r²SCAN predicts that La2NCl in R-3m has a ΔEf of -1.86 eV/atom.